{"compound": "TiS3 (titanium trisulfide)", "space_group": "P2_1/m, No. 11", "system": "Rh on the S site (site 2 of 3), 1 out of 24", "method": "PBEsol+DMFT", "largest persistent d-electron local moment in the paramagnet [Bohr magnetons]": 0.590, "largest instantaneous d-electron local moment [Bohr magnetons]": 1.447}
{"compound": "ScGa2CrO6", "space_group": "R3", "method": "PBEsol+DMFT", "largest persistent d-electron local moment in the paramagnet [Bohr magnetons]": 2.939, "largest instantaneous d-electron local moment [Bohr magnetons]": 3.069}
{"compound": "VWS4", "space_group": "P-3m1, No. 164", "system": "Se on the S site (site 1 of 4), 1 out of 24", "method": "PBEsol+DMFT", "largest persistent d-electron local moment in the paramagnet [Bohr magnetons]": 0.525, "largest instantaneous d-electron local moment [Bohr magnetons]": 1.828}
{"compound": "Mg3ZrCu8", "space_group": "P3m1", "system": "Fe substituting for Cu (site 1 of 4), 1 in 24", "method": "PBEsol+DMFT", "largest persistent d-electron local moment in the paramagnet [Bohr magnetons]": 2.348, "largest instantaneous d-electron local moment [Bohr magnetons]": 2.548}
{"compound": "double perovskite NiMnBi2O6", "space_group": "P2_1/c, No. 14", "method": "PBEsol+DMFT", "largest persistent d-electron local moment in the paramagnet [Bohr magnetons]": 2.940, "largest instantaneous d-electron local moment [Bohr magnetons]": 3.128}
{"compound": "RhCaAsF", "space_group": "P4/nmm, No. 129", "system": "neutral Ca vacancy, 32 atoms/cell", "method": "PBEsol+DMFT", "largest persistent d-electron local moment in the paramagnet [Bohr magnetons]": 0.074, "largest instantaneous d-electron local moment [Bohr magnetons]": 1.179}
{"compound": "VPd3", "space_group": "Pm-3m", "system": "Pb substituting for V, 25% Pb", "method": "PBEsol+DMFT", "remark": "not the ground state", "largest persistent d-electron local moment in the paramagnet [Bohr magnetons]": 1.665, "largest instantaneous d-electron local moment [Bohr magnetons]": 2.400}
{"compound": "V2FeAg2KO8", "space_group": "P-3, No. 147", "system": "neutral K-on-Ag antisite defect, 42 atoms/cell", "method": "PBEsol+DMFT", "remark": "not the ground state", "largest persistent d-electron local moment in the paramagnet [Bohr magnetons]": 4.644, "largest instantaneous d-electron local moment [Bohr magnetons]": 4.681}